Relaxed structures from a DFT study of Sc substituting for Cu at the Σ5 (210)[001] symmetric tilt grain boundary in fcc Cu; one Sc atom per 0.14 nm² of boundary, pulled along its normal at 0 K with the lateral lattice held, 30-site bicrystal 3.6 Å across at its narrowest with boundaries 12 Å apart

They can include metastable forms, forms that only their symmetry keeps from distorting, and reference structures, such as a clean host or a free molecule. Many lattices were held, and may come from another functional. Learned potentials proposed many of the starting structures, and made any amorphous part.

A periodic cell (28 Cu and 2 Sc atoms), relaxed in r2SCAN with the lattice held, which leaves a compressive stress of 2.3 GPa along z:
30
Lattice="3.5828 0 0 -1.7914 4.0057 0 0 0 24.735" pbc="T T T"
Cu -0.895 3.648 0.262
Cu 0.897 2.014 1.045
Cu 2.688 0.431 1.789
Cu -0.896 2.824 2.627
Cu 0.895 1.209 3.397
Cu 0.895 3.61 4.196
Cu 2.686 2.004 4.989
Cu 0.894 0.397 5.781
Cu 0.893 2.798 6.58
Cu 2.685 1.183 7.351
Cu -0.899 3.577 8.189
Cu 0.892 1.993 8.933
Cu 2.684 0.358 9.716
Cu 0.892 1.105 11.174
Sc -0.899 2.757 11.17
Cu 2.684 0.358 12.63
Cu 0.892 1.993 13.413
Cu -0.899 3.576 14.156
Cu 2.685 1.183 14.994
Cu 0.893 2.798 15.765
Cu 0.894 0.397 16.564
Cu 2.686 2.003 17.356
Cu 0.895 3.61 18.148
Cu 0.895 1.209 18.948
Cu -0.896 2.824 19.718
Cu 2.687 0.431 20.557
Cu 0.897 2.014 21.3
Cu -0.895 3.649 22.084
Sc 2.688 1.25 23.542
Cu 0.896 2.901 23.539

A periodic cell (28 Cu and 2 Sc atoms), relaxed in r2SCAN with the lattice held, which leaves a tensile stress of 3.8 GPa along z:
30
Lattice="3.5828 0 0 -1.7914 4.0057 0 0 0 25.4771" pbc="T T T"
Cu -0.897 3.566 0.284
Cu 0.895 1.945 1.074
Cu 2.685 0.367 1.859
Cu -0.898 2.778 2.71
Cu 0.894 1.18 3.499
Cu 0.894 3.592 4.327
Cu 2.685 1.999 5.138
Cu 0.893 0.406 5.949
Cu 0.893 2.818 6.777
Cu 2.685 1.22 7.566
Cu -0.898 3.63 8.418
Cu 0.892 2.053 9.204
Cu 2.684 0.435 9.992
Cu 0.893 1.186 11.511
Sc -0.897 2.835 11.5
Cu 2.684 0.434 13.022
Cu 0.892 2.054 13.812
Cu -0.898 3.632 14.598
Cu 2.685 1.221 15.448
Cu 0.893 2.819 16.238
Cu 0.893 0.408 17.066
Cu 2.685 2.001 17.877
Cu 0.894 3.593 18.688
Cu 0.894 1.182 19.516
Cu -0.898 2.779 20.305
Cu 2.685 0.369 21.156
Cu 0.894 1.947 21.943
Cu -0.897 3.564 22.731
Sc 2.684 1.164 24.237
Cu 0.894 2.814 24.251

A periodic cell (28 Cu and 2 Sc atoms), relaxed in r2SCAN with the lattice held, which leaves a tensile stress of 9.0 GPa along z:
30
Lattice="3.5828 0 0 -1.7914 4.0057 0 0 0 26.2191" pbc="T T T"
Cu -0.896 3.521 0.307
Cu 0.896 1.911 1.103
Cu 2.686 0.337 1.931
Cu -0.897 2.758 2.793
Cu 0.895 1.172 3.602
Cu 0.895 3.59 4.457
Cu -0.897 2.007 5.287
Cu 0.894 0.423 6.116
Cu 0.894 2.841 6.971
Cu 2.686 1.255 7.78
Cu -0.897 3.676 8.643
Cu 0.893 2.101 9.471
Cu 2.685 0.494 10.265
Cu 0.894 1.245 11.844
Sc -0.896 2.894 11.833
Cu 2.685 0.492 13.416
Cu 0.893 2.101 14.211
Cu -0.897 3.676 15.041
Cu 2.686 1.254 15.902
Cu 0.894 2.841 16.711
Cu 0.894 0.423 17.566
Cu -0.897 2.007 18.396
Cu 0.895 3.59 19.225
Cu 0.895 1.172 20.081
Cu -0.897 2.759 20.89
Cu 2.686 0.338 21.752
Cu 0.896 1.912 22.582
Cu -0.896 3.518 23.375
Sc 2.685 1.118 24.933
Cu 0.895 2.768 24.959

A periodic cell (28 Cu and 2 Sc atoms), relaxed in r2SCAN with the lattice held, which leaves a tensile stress of 11.1 GPa along z:
30
Lattice="3.5828 0 0 -1.7914 4.0057 0 0 0 26.9612" pbc="T T T"
Cu -0.893 3.595 0.361
Cu 0.897 1.947 1.243
Cu 2.687 0.36 2.062
Cu -0.897 2.793 2.917
Cu 0.894 1.21 3.75
Cu 0.894 3.635 4.61
Cu -0.898 2.054 5.449
Cu 0.892 0.473 6.291
Cu 0.892 2.893 7.152
Cu 2.684 1.312 7.977
Cu -0.899 3.734 8.844
Cu 0.892 2.162 9.705
Cu 2.683 0.595 10.493
Sc -0.896 2.975 11.82
Cu 0.896 1.326 12.381
Cu 2.689 0.428 13.837
Cu 0.898 2.073 14.713
Cu -0.892 3.657 15.533
Cu 2.692 1.224 16.389
Cu 0.901 2.807 17.222
Cu 0.901 0.383 18.081
Cu 2.693 1.963 18.921
Cu 0.902 3.544 19.762
Cu 0.902 1.125 20.622
Cu -0.89 2.706 21.448
Cu 2.693 0.284 22.314
Cu 0.902 1.854 23.175
Cu -0.889 3.42 23.963
Sc 2.691 1.037 25.285
Cu 0.899 2.687 25.873

A periodic cell (28 Cu and 2 Sc atoms), relaxed in r2SCAN with the lattice held, which leaves a tensile stress of 10.9 GPa along z:
30
Lattice="3.5828 0 0 -1.7914 4.0057 0 0 0 27.7032" pbc="T T T"
Cu -0.892 3.842 0.397
Cu 0.9 2.177 1.466
Cu 2.69 0.579 2.208
Cu -0.893 3.021 3.069
Cu 0.898 1.432 3.921
Cu 0.898 3.857 4.762
Cu -0.895 2.273 5.608
Cu 0.897 0.687 6.449
Cu 0.896 3.107 7.3
Cu 2.688 1.524 8.129
Cu -0.895 3.937 8.998
Cu 0.896 2.364 9.853
Cu 2.685 0.798 10.628
Sc -0.893 3.176 11.96
Cu 0.902 1.525 12.942
Cu 2.691 0.182 14.236
Cu 0.899 1.845 15.295
Cu -0.892 3.441 16.038
Cu 2.692 0.997 16.9
Cu 0.901 2.585 17.752
Cu 0.901 0.159 18.593
Cu 2.693 1.741 19.438
Cu 0.902 3.326 20.281
Cu 0.902 0.904 21.13
Cu -0.889 2.486 21.96
Cu 2.694 0.072 22.83
Cu 0.903 1.643 23.684
Cu -0.886 3.21 24.457
Sc 2.691 0.829 25.801
Cu 0.895 2.48 26.816

A periodic cell (28 Cu and 2 Sc atoms), relaxed in r2SCAN with the lattice held, which leaves a tensile stress of 11.6 GPa along z:
30
Lattice="3.5828 0 0 -1.7914 4.0057 0 0 0 28.4453" pbc="T T T"
Cu -0.899 3.918 0.464
Cu 0.895 2.274 1.603
Cu 2.686 0.674 2.327
Cu -0.898 3.117 3.192
Cu 0.893 1.528 4.054
Cu 0.893 3.955 4.895
Cu -0.899 2.374 5.744
Cu 0.893 0.791 6.591
Cu 0.893 3.216 7.44
Cu 2.685 1.636 8.271
Cu 0.893 0.038 9.148
Cu 0.893 2.475 10.011
Cu 2.683 0.895 10.753
Sc -0.892 3.281 12.206
Cu 0.906 1.635 13.452
Cu 2.694 0.091 14.683
Cu 0.902 1.736 15.817
Cu -0.889 3.336 16.542
Cu 2.694 0.892 17.407
Cu 0.903 2.482 18.269
Cu 0.903 0.054 19.11
Cu 2.695 1.634 19.959
Cu 0.903 3.218 20.806
Cu 0.904 0.793 21.656
Cu -0.888 2.373 22.487
Cu 0.903 3.97 23.363
Cu 0.903 1.533 24.227
Cu -0.887 3.114 24.969
Sc 2.688 0.727 26.426
Cu 0.89 2.372 27.683

A periodic cell (28 Cu and 2 Sc atoms), relaxed in r2SCAN with the lattice held, which leaves a tensile stress of 12.8 GPa along z:
30
Lattice="3.5828 0 0 -1.7914 4.0057 0 0 0 29.1874" pbc="T T T"
Cu -0.898 3.931 0.567
Cu 0.896 2.305 1.719
Cu 2.687 0.701 2.451
Cu -0.897 3.141 3.32
Cu 0.895 1.551 4.188
Cu 0.895 3.978 5.035
Cu -0.897 2.397 5.889
Cu 0.895 0.814 6.744
Cu 0.895 3.239 7.597
Cu 2.686 1.66 8.436
Cu 0.894 0.058 9.311
Cu 0.894 2.495 10.196
Cu 2.684 0.901 10.919
Sc -0.893 3.303 12.481
Cu 0.901 1.667 13.921
Cu 2.695 0.072 15.153
Cu 0.901 1.699 16.306
Cu -0.89 3.302 17.039
Cu 2.694 0.861 17.908
Cu 0.902 2.452 18.775
Cu 0.902 0.025 19.623
Cu 2.693 1.606 20.477
Cu 0.901 3.189 21.332
Cu 0.901 0.763 22.185
Cu -0.89 2.342 23.025
Cu 0.902 3.944 23.9
Cu 0.902 1.508 24.785
Cu -0.888 3.103 25.508
Sc 2.69 0.7 27.074
Cu 0.896 2.335 28.52

A periodic cell (28 Cu and 2 Sc atoms), relaxed in r2SCAN with the lattice held, which leaves a tensile stress of 13.6 GPa along z:
30
Lattice="3.5828 0 0 -1.7914 4.0057 0 0 0 29.9294" pbc="T T T"
Cu -0.9 3.911 0.7
Cu 0.891 2.308 1.823
Cu 2.681 0.705 2.578
Cu -0.902 3.143 3.443
Cu 0.889 1.555 4.32
Cu 0.889 3.982 5.176
Cu -0.903 2.402 6.033
Cu 0.889 0.821 6.898
Cu 0.889 3.247 7.756
Cu 2.68 1.669 8.604
Cu 0.889 0.065 9.478
Cu 0.888 2.498 10.381
Cu 2.679 0.892 11.097
Sc -0.9 3.313 12.747
Cu 0.891 1.707 14.369
Cu 2.697 0.091 15.658
Cu 0.906 1.695 16.782
Cu -0.885 3.298 17.535
Cu 2.699 0.86 18.4
Cu 0.908 2.448 19.277
Cu 0.908 0.021 20.133
Cu 2.701 1.601 20.989
Cu 0.909 3.182 21.854
Cu 0.909 0.757 22.711
Cu -0.882 2.334 23.559
Cu 0.91 3.938 24.433
Cu 0.911 1.505 25.337
Cu -0.881 3.112 26.054
Sc 2.698 0.689 27.707
Cu 0.907 2.293 29.338

A periodic cell (28 Cu and 2 Sc atoms), relaxed in r2SCAN with the lattice held, which leaves a tensile stress of 13.2 GPa along z:
30
Lattice="3.5828 0 0 -1.7914 4.0057 0 0 0 30.6715" pbc="T T T"
Cu -0.89 3.758 0.96
Cu 0.902 2.165 1.958
Cu 2.692 0.565 2.747
Cu -0.891 2.997 3.597
Cu 0.9 1.412 4.48
Cu 0.9 3.837 5.336
Cu -0.892 2.258 6.188
Cu 0.9 0.676 7.057
Cu 0.9 3.102 7.915
Cu 2.691 1.524 8.761
Cu -0.893 3.924 9.632
Cu 0.897 2.35 10.543
Cu 2.688 0.743 11.253
Sc -0.897 3.196 12.909
Cu 0.892 1.784 14.827
Cu 2.691 0.237 16.268
Cu 0.9 1.833 17.275
Cu -0.891 3.434 18.063
Cu 2.693 1.002 18.914
Cu 0.902 2.589 19.796
Cu 0.903 0.165 20.652
Cu 2.694 1.745 21.505
Cu 0.902 3.328 22.373
Cu 0.902 0.904 23.231
Cu -0.889 2.483 24.076
Cu 2.695 0.084 24.946
Cu 0.905 1.66 25.858
Cu -0.885 3.267 26.568
Sc 2.701 0.818 28.221
Cu 0.915 2.192 30.178

A periodic cell (28 Cu and 2 Sc atoms), relaxed in r2SCAN with the lattice held, which leaves a tensile stress of 11.8 GPa along z:
30
Lattice="3.5828 0 0 -1.7914 4.0057 0 0 0 31.4135" pbc="T T T"
Cu -0.886 2.421 1.315
Cu 0.906 0.865 2.147
Cu 0.904 3.278 2.97
Cu 2.695 1.689 3.825
Cu 0.903 0.101 4.678
Cu 0.903 2.523 5.537
Cu 2.694 0.942 6.372
Cu -0.889 3.36 7.232
Cu 0.902 1.776 8.089
Cu 2.693 0.194 8.914
Cu -0.89 2.598 9.786
Cu 0.902 1.023 10.683
Cu 0.9 3.445 11.403
Sc 2.692 1.89 12.873
Cu 0.904 2.435 15.33
Cu 2.697 1.593 16.941
Cu 0.906 3.147 17.79
Cu 0.908 0.73 18.607
Cu -0.882 2.313 19.462
Cu 0.91 3.9 20.316
Cu 0.91 1.475 21.175
Cu -0.881 3.053 22.011
Cu 2.702 0.633 22.869
Cu 0.91 2.214 23.728
Cu -0.881 3.794 24.552
Cu 2.702 1.389 25.421
Cu 0.911 2.961 26.323
Cu 0.913 0.538 27.039
Sc -0.879 2.085 28.503
Cu 0.907 1.647 31.103

A periodic cell (28 Cu and 2 Sc atoms), relaxed in r2SCAN with the lattice held, which leaves a tensile stress of 13.7 GPa along z:
30
Lattice="3.5828 0 0 -1.7914 4.0057 0 0 0 30.3005" pbc="T T T"
Cu -0.893 3.883 0.791
Cu 0.898 2.284 1.876
Cu 2.688 0.681 2.645
Cu -0.895 3.116 3.505
Cu 0.895 1.529 4.388
Cu 0.895 3.955 5.246
Cu -0.897 2.375 6.103
Cu 0.895 0.793 6.972
Cu 0.895 3.219 7.831
Cu 2.686 1.641 8.681
Cu 0.894 0.036 9.555
Cu 0.893 2.466 10.465
Cu 2.684 0.857 11.18
Sc -0.897 3.294 12.856
Cu 0.894 1.733 14.595
Cu 2.699 0.119 15.941
Cu 0.909 1.718 17.026
Cu -0.881 3.322 17.796
Cu 2.702 0.887 18.655
Cu 0.912 2.474 19.537
Cu 0.912 0.049 20.396
Cu 2.704 1.629 21.253
Cu 0.912 3.21 22.121
Cu 0.912 0.785 22.981
Cu -0.879 2.363 23.831
Cu 0.913 3.969 24.705
Cu 0.915 1.538 25.616
Cu -0.876 3.148 26.33
Sc 2.706 0.71 28.006
Cu 0.917 2.274 29.744

A periodic cell (28 Cu and 2 Sc atoms), relaxed in r2SCAN with the lattice held, which leaves a tensile stress of 13.7 GPa along z:
30
Lattice="3.5828 0 0 -1.7914 4.0057 0 0 0 30.486" pbc="T T T"
Cu -0.892 3.847 0.847
Cu 0.899 2.249 1.904
Cu 2.689 0.646 2.681
Cu -0.894 3.08 3.537
Cu 0.896 1.492 4.421
Cu 0.896 3.917 5.279
Cu -0.896 2.338 6.135
Cu 0.896 0.756 7.005
Cu 0.896 3.181 7.864
Cu 2.686 1.603 8.715
Cu -0.897 4.004 9.586
Cu 0.892 2.429 10.499
Cu 2.684 0.819 11.214
Sc -0.9 3.267 12.892
Cu 0.887 1.756 14.714
Cu 2.696 0.154 16.106
Cu 0.905 1.749 17.156
Cu -0.886 3.35 17.934
Cu 2.697 0.916 18.79
Cu 0.907 2.503 19.674
Cu 0.908 0.078 20.533
Cu 2.699 1.656 21.389
Cu 0.907 3.239 22.258
Cu 0.907 0.813 23.118
Cu -0.884 2.391 23.968
Cu 0.908 3.996 24.841
Cu 0.909 1.565 25.754
Cu -0.882 3.175 26.468
Sc 2.702 0.727 28.147
Cu 0.914 2.25 29.95

A periodic cell (28 Cu and 2 Sc atoms), relaxed in PBEsol with the lattice held, which leaves a compressive stress of 2.1 GPa along z:
30
Lattice="3.5692 0 0 -1.7846 3.9905 0 0 0 24.6412" pbc="T T T"
Cu -0.893 3.633 0.244
Cu 0.892 2.001 1.028
Cu 2.676 0.425 1.768
Cu -0.894 2.809 2.604
Cu 0.891 1.201 3.374
Cu 0.89 3.594 4.17
Cu 2.674 1.993 4.961
Cu 0.889 0.393 5.751
Cu 0.888 2.786 6.548
Cu 2.673 1.177 7.318
Cu -0.897 3.562 8.154
Cu 0.887 1.986 8.894
Cu 2.671 0.354 9.677
Cu 0.887 1.1 11.121
Sc -0.898 2.743 11.121
Cu 2.671 0.354 12.565
Cu 0.886 1.985 13.348
Cu -0.898 3.561 14.088
Cu 2.672 1.177 14.924
Cu 0.888 2.785 15.694
Cu 0.888 0.393 16.491
Cu 2.673 1.993 17.281
Cu 0.889 3.593 18.072
Cu 0.89 1.201 18.868
Cu -0.895 2.809 19.638
Cu 2.675 0.424 20.474
Cu 0.892 2.001 21.215
Cu -0.893 3.632 21.997
Sc 2.676 1.243 23.439
Cu 0.891 2.887 23.443

A periodic cell (28 Cu and 2 Sc atoms), relaxed in PBEsol with the lattice held, which leaves a tensile stress of 4.2 GPa along z:
30
Lattice="3.5692 0 0 -1.7846 3.9905 0 0 0 25.3805" pbc="T T T"
Cu -0.902 3.557 0.267
Cu 0.883 1.941 1.056
Cu 2.667 0.369 1.839
Cu -0.903 2.77 2.687
Cu 0.882 1.178 3.476
Cu 0.882 3.581 4.301
Cu 2.666 1.994 5.11
Cu 0.88 0.407 5.92
Cu 0.88 2.811 6.744
Cu 2.665 1.218 7.533
Cu -0.905 3.619 8.382
Cu 0.879 2.048 9.164
Cu 2.664 0.432 9.953
Cu 0.88 1.182 11.451
Sc -0.904 2.824 11.463
Cu 2.664 0.433 12.957
Cu 0.879 2.048 13.744
Cu -0.905 3.619 14.528
Cu 2.665 1.218 15.377
Cu 0.88 2.811 16.165
Cu 0.881 0.408 16.991
Cu 2.666 1.995 17.8
Cu 0.882 3.582 18.609
Cu 0.882 1.179 19.435
Cu -0.903 2.771 20.223
Cu 2.667 0.37 21.071
Cu 0.883 1.942 21.856
Cu -0.902 3.557 22.643
Sc 2.666 1.166 24.14
Cu 0.882 2.808 24.148

A periodic cell (28 Cu and 2 Sc atoms), relaxed in PBEsol with the lattice held, which leaves a tensile stress of 9.4 GPa along z:
30
Lattice="3.5692 0 0 -1.7846 3.9905 0 0 0 26.1197" pbc="T T T"
Cu -0.903 3.51 0.293
Cu 0.882 1.902 1.089
Cu 2.665 0.333 1.914
Cu -0.904 2.744 2.773
Cu 0.881 1.163 3.582
Cu 0.881 3.572 4.433
Cu 2.665 1.994 5.261
Cu 0.88 0.416 6.089
Cu 0.881 2.825 6.941
Cu 2.666 1.244 7.75
Cu -0.904 3.655 8.609
Cu 0.88 2.086 9.434
Cu 2.665 0.479 10.229
Cu 0.881 1.231 11.783
Sc -0.902 2.872 11.808
Cu 2.665 0.483 13.353
Cu 0.88 2.085 14.145
Cu -0.904 3.654 14.972
Cu 2.665 1.243 15.832
Cu 0.88 2.824 16.64
Cu 0.88 0.415 17.493
Cu 2.665 1.993 18.321
Cu 0.881 3.571 19.148
Cu 0.881 1.163 20.001
Cu -0.904 2.744 20.809
Cu 2.665 0.334 21.669
Cu 0.881 1.902 22.497
Cu -0.903 3.503 23.288
Sc 2.664 1.115 24.824
Cu 0.88 2.756 24.863

A periodic cell (28 Cu and 2 Sc atoms), relaxed in PBEsol with the lattice held, which leaves a tensile stress of 12.2 GPa along z:
30
Lattice="3.5692 0 0 -1.7846 3.9905 0 0 0 26.8589" pbc="T T T"
Cu -0.905 3.548 0.329
Cu 0.88 1.909 1.196
Cu 2.663 0.327 2.017
Cu -0.906 2.741 2.87
Cu 0.879 1.161 3.705
Cu 0.879 3.569 4.561
Cu 2.663 1.988 5.401
Cu 0.878 0.407 6.242
Cu 0.879 2.815 7.097
Cu 2.663 1.235 7.933
Cu -0.906 3.65 8.786
Cu 0.877 2.067 9.605
Cu 2.662 0.427 10.477
Cu 0.878 1.301 11.937
Sc -0.905 2.942 12.459
Cu 2.662 0.564 13.786
Cu 0.878 2.123 14.57
Cu -0.907 3.684 15.435
Cu 2.663 1.265 16.306
Cu 0.878 2.838 17.129
Cu 0.878 0.423 17.995
Cu 2.663 1.993 18.836
Cu 0.879 3.563 19.677
Cu 0.879 1.148 20.543
Cu -0.905 2.72 21.365
Cu 2.664 0.301 22.236
Cu 0.88 1.863 23.102
Cu -0.904 3.422 23.885
Sc 2.663 1.045 25.215
Cu 0.879 2.686 25.725

A periodic cell (28 Cu and 2 Sc atoms), relaxed in PBEsol with the lattice held, which leaves a tensile stress of 13.2 GPa along z:
30
Lattice="3.5692 0 0 -1.7846 3.9905 0 0 0 27.5982" pbc="T T T"
Cu -0.901 3.628 0.38
Cu 0.883 1.963 1.335
Cu 2.666 0.36 2.133
Cu -0.903 2.768 2.987
Cu 0.882 1.176 3.835
Cu 0.882 3.574 4.69
Cu 2.666 1.98 5.536
Cu 0.881 0.386 6.382
Cu 0.881 2.784 7.236
Cu 2.665 1.191 8.086
Cu -0.903 3.601 8.941
Cu 0.88 1.997 9.732
Cu 2.665 0.329 10.707
Cu 0.882 1.415 12.087
Sc -0.903 3.054 12.967
Cu 2.663 0.661 14.288
Cu 0.88 2.206 15.062
Cu -0.905 3.753 15.934
Cu 2.666 1.321 16.814
Cu 0.881 2.878 17.646
Cu 0.882 0.446 18.509
Cu 2.667 2.003 19.359
Cu 0.883 3.559 20.208
Cu 0.884 1.128 21.071
Cu -0.901 2.685 21.903
Cu 2.67 0.253 22.783
Cu 0.885 1.8 23.655
Cu -0.898 3.343 24.432
Sc 2.668 0.952 25.745
Cu 0.882 2.59 26.582

A periodic cell (28 Cu and 2 Sc atoms), relaxed in PBEsol with the lattice held, which leaves a tensile stress of 13.4 GPa along z:
30
Lattice="3.5692 0 0 -1.7846 3.9905 0 0 0 28.3374" pbc="T T T"
Cu -0.901 3.691 0.445
Cu 0.883 2.004 1.48
Cu 2.666 0.389 2.254
Cu -0.903 2.791 3.112
Cu 0.881 1.188 3.964
Cu 0.882 3.575 4.819
Cu 2.666 1.972 5.666
Cu 0.881 0.369 6.513
Cu 0.882 2.758 7.367
Cu 2.666 1.153 8.221
Cu -0.903 3.557 9.082
Cu 0.881 1.94 9.844
Cu 2.666 0.249 10.912
Cu 0.886 1.52 12.212
Sc -0.901 3.139 13.405
Cu 2.665 0.709 14.845
Cu 0.882 2.259 15.575
Cu -0.902 3.792 16.455
Cu 2.669 1.357 17.345
Cu 0.884 2.9 18.174
Cu 0.884 0.454 19.032
Cu 2.669 2 19.887
Cu 0.885 3.546 20.74
Cu 0.885 1.1 21.599
Cu -0.9 2.644 22.429
Cu 2.671 0.206 23.317
Cu 0.886 1.739 24.194
Cu -0.897 3.286 24.936
Sc 2.668 0.864 26.339
Cu 0.882 2.49 27.453

A periodic cell (28 Cu and 2 Sc atoms), relaxed in PBEsol with the lattice held, which leaves a tensile stress of 13.6 GPa along z:
30
Lattice="3.5692 0 0 -1.7846 3.9905 0 0 0 29.0767" pbc="T T T"
Cu -0.904 3.693 0.59
Cu 0.882 2.017 1.641
Cu 2.666 0.4 2.414
Cu -0.903 2.801 3.274
Cu 0.881 1.196 4.131
Cu 0.881 3.583 4.99
Cu 2.666 1.979 5.84
Cu 0.881 0.375 6.69
Cu 0.882 2.761 7.548
Cu 2.666 1.156 8.405
Cu -0.903 3.557 9.267
Cu 0.881 1.94 10.034
Cu 2.664 0.26 11.1
Cu 0.883 1.553 12.421
Sc -0.905 3.148 13.812
Cu 2.661 0.685 15.346
Cu 0.877 2.248 16.053
Cu -0.906 3.778 16.943
Cu 2.664 1.349 17.834
Cu 0.88 2.891 18.664
Cu 0.879 0.445 19.522
Cu 2.664 1.991 20.378
Cu 0.88 3.536 21.235
Cu 0.88 1.09 22.093
Cu -0.904 2.632 22.923
Cu 2.666 0.202 23.814
Cu 0.883 1.732 24.704
Cu -0.901 3.295 25.41
Sc 2.665 0.832 26.942
Cu 0.877 2.428 28.331

A periodic cell (28 Cu and 2 Sc atoms), relaxed in PBEsol with the lattice held, which leaves a tensile stress of 11.9 GPa along z:
30
Lattice="3.5692 0 0 -1.7846 3.9905 0 0 0 29.4463" pbc="T T T"
Cu -0.904 2.829 1.205
Cu 0.882 1.285 2.124
Cu 0.88 3.708 2.901
Cu -0.904 2.153 3.748
Cu 0.88 0.587 4.614
Cu 0.88 3.016 5.455
Cu 2.664 1.457 6.289
Cu -0.905 3.884 7.146
Cu 0.88 2.326 7.984
Cu 2.664 0.759 8.837
Cu -0.905 3.209 9.709
Cu 0.879 1.625 10.428
Cu 2.66 0.035 11.527
Cu 0.883 1.633 12.797
Sc -0.905 3.286 13.88
Cu 2.662 0.936 15.227
Cu 0.878 2.514 16
Cu 0.878 0.105 16.858
Cu 2.663 1.706 17.726
Cu 0.878 3.296 18.555
Cu 0.878 0.896 19.406
Cu -0.906 2.487 20.244
Cu 2.663 0.09 21.09
Cu 0.879 1.68 21.944
Cu -0.906 3.269 22.761
Cu 2.663 0.893 23.626
Cu 0.879 2.478 24.521
Cu 0.879 0.08 25.231
Sc 2.664 1.685 26.706
Cu 0.879 1.657 29.137

A periodic cell (28 Cu and 2 Sc atoms), relaxed in PBEsol with the lattice held, which leaves a tensile stress of 13.7 GPa along z:
30
Lattice="3.5692 0 0 -1.7846 3.9905 0 0 0 29.2615" pbc="T T T"
Cu -0.895 3.684 0.641
Cu 0.889 2.018 1.678
Cu 2.672 0.402 2.456
Cu -0.896 2.802 3.314
Cu 0.887 1.199 4.173
Cu 0.888 3.587 5.032
Cu 2.673 1.985 5.883
Cu 0.888 0.382 6.734
Cu 0.889 2.77 7.593
Cu 2.673 1.166 8.451
Cu -0.896 3.567 9.312
Cu 0.887 1.951 10.085
Cu 2.672 0.281 11.135
Cu 0.89 1.559 12.478
Sc -0.898 3.148 13.917
Cu 2.668 0.68 15.47
Cu 0.884 2.246 16.175
Cu -0.9 3.779 17.067
Cu 2.671 1.352 17.957
Cu 0.886 2.897 18.788
Cu 0.886 0.451 19.646
Cu 2.671 1.999 20.503
Cu 0.886 3.546 21.361
Cu 0.886 1.101 22.219
Cu -0.898 2.645 23.05
Cu 2.672 0.219 23.94
Cu 0.889 1.752 24.832
Cu -0.895 3.318 25.535
Sc 2.672 0.847 27.092
Cu 0.886 2.433 28.545

A periodic cell (28 Cu and 2 Sc atoms), relaxed in RPBE with the lattice held, which leaves a compressive stress of 1.2 GPa along z:
30
Lattice="3.6801 0 0 -1.84 4.1144 0 0 0 25.4065" pbc="T T T"
Cu -0.921 3.738 0.247
Cu 0.919 2.052 1.057
Cu 2.758 0.428 1.824
Cu -0.922 2.888 2.686
Cu 0.918 1.232 3.481
Cu 0.918 3.699 4.304
Cu 2.757 2.052 5.12
Cu 0.916 0.405 5.935
Cu 0.916 2.872 6.759
Cu 2.756 1.216 7.554
Cu -0.925 3.676 8.416
Cu 0.915 2.053 9.183
Cu 2.755 0.368 9.993
Cu 0.916 1.142 11.472
Sc -0.925 2.832 11.471
Cu 2.755 0.368 12.95
Cu 0.915 2.054 13.76
Cu -0.925 3.677 14.527
Cu 2.756 1.217 15.389
Cu 0.916 2.874 16.184
Cu 0.916 0.407 17.008
Cu 2.757 2.054 17.823
Cu 0.917 3.701 18.639
Cu 0.918 1.234 19.462
Cu -0.923 2.89 20.257
Cu 2.758 0.43 21.119
Cu 0.919 2.053 21.886
Cu -0.921 3.738 22.696
Sc 2.758 1.274 24.172
Cu 0.918 2.964 24.176

A periodic cell (28 Cu and 2 Sc atoms), relaxed in RPBE with the lattice held, which leaves a tensile stress of 3.6 GPa along z:
30
Lattice="3.6801 0 0 -1.84 4.1144 0 0 0 26.1687" pbc="T T T"
Cu -0.923 3.661 0.266
Cu 0.918 1.992 1.081
Cu 2.757 0.373 1.893
Cu -0.924 2.849 2.769
Cu 0.917 1.209 3.584
Cu 0.917 3.686 4.437
Cu 2.756 2.051 5.272
Cu 0.915 0.418 6.107
Cu 0.915 2.894 6.961
Cu 2.755 1.254 7.776
Cu -0.925 3.73 8.651
Cu 0.914 2.111 9.463
Cu 2.754 0.441 10.279
Cu 0.915 1.22 11.814
Sc -0.924 2.908 11.814
Cu 2.755 0.441 13.35
Cu 0.915 2.111 14.167
Cu -0.925 3.73 14.978
Cu 2.756 1.254 15.853
Cu 0.915 2.894 16.668
Cu 0.916 0.417 17.522
Cu 2.756 2.052 18.357
Cu 0.917 3.686 19.192
Cu 0.917 1.209 20.045
Cu -0.923 2.849 20.86
Cu 2.757 0.373 21.735
Cu 0.918 1.991 22.546
Cu -0.923 3.663 23.363
Sc 2.756 1.196 24.904
Cu 0.917 2.882 24.897

A periodic cell (28 Cu and 2 Sc atoms), relaxed in RPBE with the lattice held, which leaves a tensile stress of 7.5 GPa along z:
30
Lattice="3.6801 0 0 -1.84 4.1144 0 0 0 26.9309" pbc="T T T"
Cu -0.921 3.604 0.283
Cu 0.919 1.949 1.101
Cu 2.758 0.333 1.961
Cu -0.922 2.819 2.848
Cu 0.918 1.189 3.684
Cu 0.918 3.672 4.565
Cu 2.758 2.046 5.42
Cu 0.917 0.42 6.275
Cu 0.918 2.903 7.157
Cu 2.758 1.273 7.993
Cu -0.922 3.76 8.879
Cu 0.917 2.143 9.736
Cu 2.757 0.481 10.56
Cu 0.918 1.265 12.144
Sc -0.921 2.951 12.175
Cu 2.757 0.486 13.748
Cu 0.917 2.143 14.568
Cu -0.922 3.759 15.426
Cu 2.759 1.273 16.313
Cu 0.918 2.903 17.149
Cu 0.918 0.42 18.03
Cu 2.758 2.046 18.885
Cu 0.919 3.673 19.74
Cu 0.919 1.189 20.621
Cu -0.922 2.819 21.458
Cu 2.758 0.332 22.344
Cu 0.92 1.949 23.199
Cu -0.921 3.614 24.026
Cu 0.918 2.827 25.602
Sc 2.757 1.141 25.658

A periodic cell (28 Cu and 2 Sc atoms), relaxed in RPBE with the lattice held, which leaves a tensile stress of 9.3 GPa along z:
30
Lattice="3.6801 0 0 -1.84 4.1144 0 0 0 27.6931" pbc="T T T"
Cu -0.921 3.489 0.384
Cu 0.918 1.876 1.192
Cu 2.756 0.268 2.086
Cu -0.924 2.754 2.981
Cu 0.916 1.131 3.836
Cu 0.915 3.616 4.722
Cu 2.755 1.995 5.592
Cu 0.914 0.37 6.458
Cu 0.914 2.859 7.348
Cu 2.754 1.233 8.205
Cu -0.926 3.732 9.09
Cu 0.912 2.106 9.944
Cu 2.753 0.418 10.843
Cu 0.914 1.325 12.341
Sc -0.925 3.011 12.812
Cu 2.754 0.566 14.177
Cu 0.915 2.192 14.986
Cu -0.924 3.807 15.878
Cu 2.757 1.326 16.771
Cu 0.917 2.957 17.623
Cu 0.917 0.478 18.511
Cu -0.923 2.106 19.379
Cu 0.918 3.736 20.247
Cu 0.918 1.253 21.134
Cu -0.922 2.883 21.996
Cu 2.757 0.387 22.879
Cu 0.919 2.024 23.714
Cu -0.921 3.727 24.663
Cu 0.918 2.725 26.119
Sc 2.757 1.038 26.755
